Simulation summary

Crystal; Case; Method; Remark; Result
the reaction TiNF2* → TiNF* + F* on N/Ti-terminated TiN(100); -; r2SCAN+rVV10//rev-vdW-DF2; the same calculation in rev-vdW-DF2 missed its lab check; activation energy from the adsorbed reactant 2.16 eV
aqueous conversion of [Cu(C3H2O4)2(H2O)]²⁻ (square pyramidal, doublet, ligand bound by 4 carboxyl O) to [Cu(C3H2O4)2]²⁻ (square planar, doublet, ligand bound by 4 carboxyl O); "balanced by liquid water; ligand, in any protonation state: malonate"; ωB97M-V/SMD//B3LYP-D4 with no outer waters; not checked against measurements; standard Gibbs energy change at 25 °C 0.6 kJ/mol
InGaZnO4 (amorphous, low density, 5.24 g/cm³); "Zn atom (with a share of the trapped electrons; neighbours O at 1.93, 1.97 and 2.09 Å; nearest metal Ga at 2.51 Å; 1.72 Å from the defect) at an O vacancy (charge 0; the missing O was bonded to 1 In, 1 Ga and 1 Zn; nearest metals Ga at 1.5 Å, Zn at 1.7 Å, In at 2.3 Å, Zn at 3.0 Å and Zn at 3.2 Å)"; LAK on r2SCAN geometries; "such values missed their lab check; a learned potential made the glass; the structure isn't a minimum in HSE06"; "C_Q(⁶⁷Zn) -15.3 MHz; η (EFG) 0.65"
*CH2CH(CH2)O → *CH2CHCH2 + *O over Ir(111); -; rev-vdW-DF2; not checked against measurements; ΔEr (each adsorbed species calculated separately) -0.39 eV